Computed values

With PBE, we obtain for AsAl₂BN₄ (space group Pm) a theoretical band gap of 1.31 eV.
With HSE06@PBE, we obtain for ordered Cd₀.₅Zn₀.₅Te (space group P3m1) a theoretical band gap of 1.35 eV.
With PBEsol, we obtain for IrPd₂NiGe₂ (space group P4̄m2) ([100] axis strained uniaxially by +1.2%) a theoretical band gap of 0.00 eV.
Calculations on ordered In₀.₇₅Ga₀.₂₅N (space group C2/m) ((001)-plane biaxial strain: +1.6%) with PBE (remark: doubtful: the gap is so narrow that the bands may be crossed or inverted) yield a theoretical band gap of 0.09 eV.
With HSE06@PBE, we obtain for ordered Sn₀.₅Ge₁.₅SiN₄ (space group Pm) a theoretical band gap of 3.65 eV.
Calculations on GaScO₃ (space group R3̄) (at the lattice parameters of GaAlO₃) with PBE yield a theoretical band gap of 4.95 eV.
Calculations on InGaAl2O6 (space group R3) (-2% uniaxial strain along [0001]) with vdW-DF-cx yield a theoretical band gap of 3.27 eV.
With HSE06@PBE, we obtain for Sr₂YInSe₅ (space group Cmc2₁) (at the lattice parameters of Ba₂YInSe₅) a theoretical band gap of 2.03 eV.
Calculations on SrY₂Si₂ (space group P4mm) ([001] axis strained uniaxially by -2%) with r2SCAN yield a theoretical band gap of 0.20 eV.
Calculations on LuGaAlN₃ (space group Imm2) with PBE0@PBE yield a theoretical band gap of 3.39 eV.
With PBE+SOC, we obtain for a 2D sheet of TiSSe a theoretical band gap of 0.00 eV.
With HSE06, we obtain for a 2D sheet of Sn₃PbS₂Se₂ a theoretical band gap of 1.68 eV.
Calculations on La₂NiSiSe₆ (space group P4/mmm) with HSEsol yield a theoretical band gap of 0.00 eV.
Calculations on GeSi₂O₆ (space group C222) ((001)-plane biaxial strain: -0.8%) with r2SCAN yield a theoretical band gap of 5.41 eV.
Calculations on ordered InP₀.₅As₀.₅ (space group R3m) with HSE06 yield a theoretical band gap of 0.55 eV.
Calculations on rutile GeO2 (space group P42/mnm) (-1% biaxial strain in the (100) plane) with GW (G₀W₀@PBE) yield a theoretical band gap of 3.30 eV. Experiment gives unstrained GeO2 (rutile, P42/mnm) a band gap of 4.68 eV.
Calculations on SnGeSb₂Te₅ (space group R3m) with rev-vdW-DF2 yield a theoretical band gap of 0.00 eV.
Calculations on ordered Si₀.₅Ge₀.₅ (space group Cm) ((010)-plane biaxial strain: -0.8%) with HSE06 yield a theoretical band gap of 1.07 eV. When Si0.5Ge0.5 (alloy, amorphous) is measured, the optical gap is 1.43 eV (film, hydrogenated a-Si,Ge:H, about 50 at.% Ge, magnetron sputtered, Tauc plot).
With PBE+D3(BJ), we obtain for Au₇Cu₃ (space group C2) ((100)-plane biaxial strain: +1.5%) a theoretical band gap of 0.00 eV.
With WC, we obtain for KCuO (space group F4̄3m) (at the lattice parameters of KNaO) a theoretical band gap of 0.00 eV.
Calculations on ordered K₀.₅Li₀.₅NbO₃ (space group R3) with PBE0@PBE yield a theoretical band gap of 5.18 eV.
With HSE06@PBE, we obtain for Rb3TaO8 (space group I-42m) a theoretical band gap of 5.58 eV.
Calculations on TiMoS₄ (space group P6̄m2) (at the lattice parameters of MoWS₄) with r2SCAN+D3(BJ) yield a theoretical band gap of 0.00 eV.
Calculations on ScLuF₆ (space group P2/m) with LAK yield a theoretical band gap of 6.35 eV.
With PBE, we obtain for ordered Ba₀.₅Sr₀.₅TiS₃ (space group P4/mmm) a theoretical band gap of 0.00 eV.
Calculations on a sheet of BiSb3S6 with HSE06 yield a theoretical band gap of 2.28 eV.
Calculations on ordered In₀.₅Al₀.₅N (space group P3m1) ([0001] axis strained uniaxially by +1.5%) with GW (G₀W₀@PBE) yield a theoretical band gap of 1.53 eV. Measurements on In0.5Al0.5N (alloy, wurtzite, P63mc) find an optical gap of 2.56 eV (film, sputtered on sapphire, degenerate n-type 10^20-10^21 cm-3, Burstein-Moss shifted).
Calculations on ordered Sn₀.₂₅Ge₀.₅Si₀.₂₅O₂ (space group P3) (under 10 GPa pressure) with PBEsol yield a theoretical band gap of 3.06 eV.
Calculations on CoPt₂RuSi₄ (space group Pm) (under 6 GPa pressure) with PBEsol yield a theoretical band gap of 0.00 eV.
Calculations on LiIn₃As₂Se₂ (space group P4̄m2) with PBEsol yield a theoretical band gap of 0.30 eV.
With PBE, we obtain for Hf3GeO8 (space group Cmmm) a theoretical band gap of 2.52 eV.
Calculations on L10-ordered MnGa ((001)-plane biaxial strain: +1%) with PBEsol yield a theoretical band gap of 0.00 eV.